Computed values

crystal & symmetry & case & functional & remark & highest phonon wavenumber at q = 0 (without LO–TO splitting) [cm^-1] \\
\hline
monoclinic In₂Ge₂O₇ & - & - & PBEsol & without LO-TO splitting & 979 \\
trigonal CdZnTe₂ & P3m1 & (0001) biaxial strain, ε = +1% & r²SCAN & without LO-TO splitting & 170 \\
orthorhombic SnSiO₄ & Fmmm & - & rigid-ion Morse (force field) & without LO-TO splitting & 1006 \\
trigonal Cu₂InGaO₄ & P3̄m1 & strained +3.38% in shear between [11̄00] and [0001] & PBEsol & without LO-TO splitting & 723 \\
trigonal InGaAl₂O₆ & P3̄m1 & - & PBEsol & without LO-TO splitting & 746 \\
hcp Fe & P63/mmc & +3% uniaxial strain along [11-20], other dimensions held & PET-OMAD-S (machine-learned potential) & without LO-TO splitting & 291 \\
Sr2HfSnO6 & Fm-3m & on the lattice of Sr2HfGeO6 & r2SCAN+D3(BJ)-ATM & without LO-TO splitting & 1004 \\
rhombohedral Ag₄GaAl₇ & R3m & - & MACE-MPA-0 (machine-learned potential) & without LO-TO splitting & 237 \\